| formula | system | theory | remark | defect level (+2/+1) above EV of a-ZrO2 [eV] |
|---|---|---|---|---|
| oxygen vacancy near the a-ZrO2/a-SiO2 interface | distance to interface 1 = 0.3 Å, in a-ZrO2, nearest neighbors 1 × Si, 1 × Zr | HISS | one site in one model; a metastable level in HSE06; a lower structure may be missing; the same calculation in HSE06 missed its lab check | 4.64 |